Simulation summary

[CCSD(T)//ωB97X-D3(BJ)] gaseous RuO4, name: ruthenium tetroxide: vertical ionization energy = 12.77 eV
[B2GP-PLYP-D3(BJ)//ωB97X-D3(BJ)] gaseous GeMe(OMe)3, name: trimethoxy(methyl)germane (remark: not checked against measurements): vertical ionization energy = 9.95 eV, adiabatic ionization energy = 9.31 eV
[r2SCAN-D4//ωB97X-D3(BJ)] gaseous Rh(MeCp)(C4H6), name: (butadiene)(methylcyclopentadienyl)rhodium (remark: not checked against measurements): vertical ionization energy = 7.02 eV, adiabatic ionization energy = 6.56 eV
[PBE0-D3(BJ)//ωB97X-D3(BJ)] gaseous Si(nPr)Cl, name: chloro(propyl)silicon (remark: not checked against measurements): vertical ionization energy = 8.46 eV, adiabatic ionization energy = 7.95 eV, vertical electron affinity = 0.77 eV, anion vertical detachment energy = 1.19 eV
[r2SCAN-D4//ωB97X-D3(BJ)] gaseous InH2(NMe3), name: dihydrido(trimethylamine)indium (remark: not checked against measurements): vertical ionization energy = 6.45 eV, adiabatic ionization energy = 5.52 eV, vertical electron affinity = 0.26 eV, adiabatic electron affinity = 0.83 eV, anion vertical detachment energy = 1.21 eV
[PBE0-D3(BJ)//ωB97X-D3(BJ)] gaseous Si(OMe)3(OAc), name: (acetato)trimethoxysilane (remark: not checked against measurements): vertical ionization energy = 9.80 eV, adiabatic ionization energy = 9.09 eV
[PBE0-D3(BJ)//ωB97X-D3(BJ)] gaseous SiCl3(OH), name: trichloro(hydroxy)silane (remark: not checked against measurements): vertical ionization energy = 11.36 eV, adiabatic ionization energy = 11.00 eV, adiabatic electron affinity = 0.55 eV, anion vertical detachment energy = 2.82 eV
[CCSD(T)//ωB97X-D3(BJ)] gaseous ZnEtBr, name: bromo(ethyl)zinc: vertical ionization energy = 10.03 eV
[r2SCAN-D4//ωB97X-D3(BJ)] gaseous ScH3, name: scandium trihydride (remark: not checked against measurements): vertical ionization energy = 9.69 eV, adiabatic ionization energy (the cation is rearranged) = 7.27 eV, vertical electron affinity = 0.80 eV, adiabatic electron affinity = 1.00 eV, anion vertical detachment energy = 1.17 eV
[PBE0-D3(BJ)//ωB97X-D3(BJ)] gaseous PHF2, name: difluorophosphine: vertical ionization energy = 10.80 eV
[CCSD(T)//ωB97X-D3(BJ)] gaseous SiH(OEt), name: ethoxohydridosilicon (remark: not checked against measurements): vertical ionization energy = 8.92 eV, adiabatic ionization energy = 8.35 eV, vertical electron affinity = 0.16 eV, adiabatic electron affinity = 0.34 eV, anion vertical detachment energy = 0.45 eV
[B2GP-PLYP-D3(BJ)//ωB97X-D3(BJ)] gaseous Rh(hfac)(CO)2, name: dicarbonyl(hexafluoroacetylacetonato)rhodium (remark: not checked against measurements): vertical ionization energy = 9.33 eV, adiabatic ionization energy = 9.14 eV, vertical electron affinity = 1.30 eV, adiabatic electron affinity = 1.80 eV, anion vertical detachment energy = 2.06 eV